DFT results

Sr2MgPbTe4 [P2/m]; PBEsol; lowest optical phonon at the zone centre (negative if imaginary): 39.31 cm⁻¹; mean electronic relative permittivity: 8.869; long-wavelength refractive index (mean over directions): 2.978
GaIn6Sb2As5 [R3m]; r2SCAN+SOC (remark: doubtful: it includes the strain energy of another functional's geometry); formation energy: -0.31 eV per atom
D022 Al3Ti; PBEsol; formation energy: -0.41 eV per atom [expt.: formation enthalpy -34 kcal/mol]
O3ScY [Imma]; PBEsol (remark: without LO-TO splitting); highest zone-center phonon frequency: 695 cm⁻¹